Computed values

We ran r²SCAN on Fe71Ni18Ta11 metallic glass (remark: a learned potential made the glass) and found that its density is 9.364 g/cm³, its mean coordination is 12.697, its mean bond length is 2.616 Å and its formation energy is 0.082 eV/atom.